Simulation summary

Task: estimate the PET-OMAD-S (machine-learned potential) result for a (100)-oriented CuAsSe surface (#62) (film thickness 11.6 Å).
Answer: surface energy 0.37 J/m²